Calculated properties

With r2SCAN+rVV10, we obtain for Li2BeBr4 (I-42m) an in-plane (ab) hole effective mass of 3.4 m_0 and a mh* (∥ c) of 6.8 m_0.

Calculations on Pd5SnSb (P4/mmm) with DFT (r2SCAN) yield a single-crystal elastic constant C11 of 187 GPa, a single-crystal elastic constant C12 of 124 GPa, a single-crystal elastic constant C13 of 138 GPa, a single-crystal elastic constant C33 of 178 GPa, a single-crystal elastic constant C44 of 57.8 GPa and a single-crystal elastic constant C66 of 48.2 GPa.

With hybrid DFT (HSE06), we obtain for CsPuO2 (R-3m) a theoretical minimum direct energy gap of 1.14 eV.

Calculations on Mg9Si5 (R-3) with DFT (r2SCAN) yield a theoretical minimum direct energy gap of 0.57 eV.

With r2SCAN+rVV10, we obtain for Rb6PbCl8 (R-3) a principal EFG component Vzz at the Rb site of 1.71 ×10²¹ V/m², an EFG asymmetry parameter η at the Rb site of 0.94, an unsigned quadrupole coupling constant (QCC) of Rb of 5.53 MHz, a Rb NQR frequency ν_NQR (highest line) of 3.15 MHz, a principal EFG component Vzz at the Pb site of 1.88 ×10²¹ V/m² and an EFG asymmetry parameter η at the Pb site of 0.00.

Calculations on La3PTe2 (C2/m) with r2SCAN+rVV10 yield an ε2^inter(3 eV) of 4.8 and an ε2^inter(5 eV) of 9.1.

Calculations on Fe2ZrGe (Fm-3m) with DFT (r2SCAN) yield a mean Bader atomic volume of iron of 13.3 Å³, a mean Bader atomic volume of zirconium of 13.1 Å³ and a mean Bader atomic volume of germanium of 16.9 Å³.

Calculations on Chevrel-phase LaMo6Se8 with DFT (r2SCAN) yield a mean Bader atomic volume of lanthanum of 22.2 Å³, a mean Bader atomic volume of molybdenum of 14.3 Å³ and a mean Bader atomic volume of selenium of 26.5 Å³.

With r2SCAN+rVV10, we obtain for C11H15NO2 (P2_1) a me* along a of 2.4 m_0 and an electron effective mass along b of 3.7 m_0.

With hybrid DFT (HSE06), we obtain for vanadium monosulfide (P6_3/mmc) a theoretical minimum direct energy gap of 2.76 eV.

With DFT (r2SCAN), we obtain for CsNa2TlF6 (R3) a formation enthalpy of -2.60 eV atom⁻¹.

With DFT (r2SCAN), we obtain for Hf2TaCo (P4/mmm) a mean atomic volume of 18.0 Å³/atom.

With DFT (r2SCAN), we obtain for SrMg5Ag2 (Immm) a CIELAB lightness L* of 90, a colour parameter a* of 0.00, a CIELAB yellow-blue coordinate b* of 2 and a chroma C* of 2.

Calculations on C14H14B2CuN2O8S4 (P-1) with r2SCAN+rVV10 shifted to the HSE06 gap yield a refractive index for 589 nm light polarised at an angle of 37° to the a-axis of 1.70, an index of refraction at 589 nm for light polarized 26° from the c-axis of 2.03 and a n(589 nm) at 45° from the b axis of 2.26.

With DFT (r2SCAN), we obtain for Co2SnP (Pmmn) a single-crystal elastic constant C44 of 77.3 GPa, a single-crystal elastic constant C55 of 82.8 GPa and a single-crystal elastic constant C66 of 115 GPa.

Calculations on Na3Y3(BO3)4 (P6_3mc) with DFT (r2SCAN) yield a r²SCAN energy gap without spin-orbit interaction of 3.72 eV.

Calculations on Ba2MgPt4In3 (P-4m2) with DFT (r2SCAN) yield an ε2^inter(0.5 eV) of 64, an ε2^inter(0.75 eV) of 39, an ε2^inter(1 eV) of 29, an ε2^inter(1.25 eV) of 29, an ε2^inter(1.5 eV) of 20 and an ε2^inter(2 eV) of 12.

With r2SCAN+rVV10, we obtain for La3AsTe2 (C2/m) a mean Bader atomic volume of lanthanum of 24.2 Å³, a mean Bader atomic volume of arsenic of 36.1 Å³ and a mean Bader atomic volume of tellurium of 42.5 Å³.

With r2SCAN+U+rVV10 shifted to the HSE06 gap, we obtain for BaMnCl4 (I4_1/amd) a zero-frequency electronic refractive index of 1.65, an electronic contribution to the dielectric constant of 2.71, an index of refraction at 589 nm of 1.67, a long-wavelength Δn of 0.033, a Δn at 589 nm of 0.035 and an Abbe's number of 42.

Calculations on Hf4RhGa3 (Pmm2) with DFT (r2SCAN) yield a 4p orbital population per Ga atom (occupied states) of 2.5 and a mean energy of the filled gallium 4p states measured from the Fermi level of -2.78 eV.

Calculations on Ba2SrTe3 (Immm) with r2SCAN+rVV10 yield a density of states effective mass for electrons of 0.89 m_0, a Nc at 300 K of 2.1e+19 per cm³, a spacing of the two lowest CBs of 0.43 eV, a hole effective mass mh* of 0.67 m_0, a hole density-of-states effective mass of 1.4 m_0 and a Nv at 300 K of 4e+19 per cm³.

Calculations on C21H18O7 (P1) with r2SCAN+rVV10 shifted to the HSE06 gap yield a theoretical absorption threshold measured from the band-gap energy of 0.01 eV, an E_onset (direct absorption, α = 10/μm) of 2.52 eV, an α at 589 nm (direct transitions only) of 0.00 per μm and a η_max of an ideal 0.5 μm thick solar cell (direct transitions only) of 11.9 %.

Calculations on AgMn7O12 (Im-3) with r2SCAN+U yield an ε2^inter(3 eV) of 3.8 and an ε2^inter(5 eV) of 6.6.

Calculations on Sb-121 Moessbauer spectrometry of AcSbO4 (P2_1/c) with DFT (r2SCAN) yield a Sb isomer shift relative to InSb of 7.93 mm/s, an eQV_zz(Sb) of -1.82 mm/s, a principal EFG component Vzz at the Sb site of 4.15 ×10²¹ V/m² and an EFG asymmetry parameter η at the Sb site of 0.92.

Calculations on La3AlTe6 (Cmc2_1) with r2SCAN+rVV10 yield an E_hull of 30 meV/atom, a cohesive energy of 4.66 eV atom⁻¹, a mass per unit volume of 5.61 g/cm³ and a formation enthalpy with spin-orbit coupling of -1.508 eV atom⁻¹.

With r2SCAN+U, we obtain for Tl4NpO5 (I4/m) a mean Bader atomic volume of thallium of 27.6 Å³, a mean Bader atomic volume of neptunium of 13.8 Å³ and a mean Bader atomic volume of oxygen of 14.0 Å³.

With DFT (r2SCAN), we obtain for Hf2Ni9Sn (P4/mmm) a formation enthalpy of -0.37 eV atom⁻¹.

Calculations on CuPdTe4 (P2/m) with DFT (r2SCAN) yield a modulus of elasticity in shear of 24.9 GPa, an E-modulus of 65.7 GPa, a Poisson's ratio ν of 0.32, a mass per unit volume of 7.66 g/cm³, a B of 60.0 GPa and an A^U of 1.2.

With DFT (r2SCAN), we obtain for tetragonal strontium bismuth tantalate an unsigned quadrupole coupling constant (QCC) of Bi of 214 MHz, a Bi NQR frequency ν_NQR (highest line) of 35.7 MHz, a principal EFG component Vzz at the Ta site of -2.83 ×10²¹ V/m², an EFG asymmetry parameter η at the Ta site of 0.00, an unsigned quadrupole coupling constant (QCC) of Ta of 217 MHz and a Ta NQR frequency ν_NQR (highest line) of 46.4 MHz.

With r2SCAN+rVV10, we obtain for AuGeSb2 (I-42d) a small-sphere absorption in water over the 400–700 nm range of 15 μm²/μm³ and a small-sphere absorption in water over the 700–1350 nm range of 7.6 μm²/μm³.

Calculations on La4SnCBi (Cmcm) with DFT (r2SCAN) yield a mean Bader atomic volume of lanthanum of 25.8 Å³, a mean Bader atomic volume of tin of 50.8 Å³, a mean Bader atomic volume of carbon of 18.0 Å³ and a mean Bader atomic volume of bismuth of 50.6 Å³.

With DFT (r2SCAN), we obtain for HfCu2Zn10 (Fmmm) an ε2^inter(3 eV) of 22 and an ε2^inter(5 eV) of 6.3.